| crystal | case | theory | remark | initial-state In 1s core-level shift (CLS) from the mean In binding energy in the defect-free film [eV] | initial-state In 1s core-level shift (CLS) from the same atom's binding energy in the pristine structure [eV] |
|---|---|---|---|---|---|
| amorphous InGaZnO$_4$ with a low mass density of 5.53 g cm⁻³ | In atom (bonded to 5 O; 3.98 Å from the defect) at an O vacancy holding one H (charge -1; as H on metal; the missing O was bonded to 1 In, 1 Ga and 2 Zn; nearest metals Zn at 1.9 Å, Ga at 1.9 Å, In at 2.3 Å, Zn at 2.4 Å and Ga at 3.5 Å) | DFT (r2SCAN) | not checked against measurements; a learned potential made the glass; it may ionize in a larger cell; metals trap two of the electrons, and in HSE06 such forms are almost never as stable as charge +1; without the cell's charged background, about 0.2 eV higher per unit of positive charge; with the core hole its sign may differ | -0.32 | 0.07 |
| amorphous 3:1:2 indium-gallium-zinc oxide | In atom (bonded to 5 O; to 6 O without the defect; 2.48 Å from the defect) at an O vacancy holding two H (charge +2; as one H on metal and a hydroxyl; the missing O was bonded to 2 In and 1 Ga; nearest metals In at 2.1 Å, In at 2.4 Å, Ga at 2.4 Å, Ga at 3.2 Å and Zn at 3.5 Å) | DFT (r2SCAN) | not checked against measurements; a learned potential made the glass; without the cell's charged background, about 0.2 eV higher per unit of positive charge; with the core hole its sign may differ | -0.26 | 0.21 |
| amorphous 4:2:3 indium-gallium-zinc oxide | In atom (bonded to 5 O; 3.96 Å from the defect) at an O vacancy (charge +2; the missing O was bonded to 1 In, 1 Ga and 1 Zn; nearest metals Zn at 2.1 Å, Ga at 2.4 Å, In at 2.5 Å, In at 3.0 Å and Zn at 3.0 Å) | DFT (r2SCAN) | not checked against measurements; a learned potential made the glass; without the cell's charged background, about 0.2 eV higher per unit of positive charge; with the core hole its sign may differ | -0.39 | 0.08 |